1. W: rSCAN mean density of states in a window of roughly ±0.4 eV centred on E_F 0.423 states/eV per atom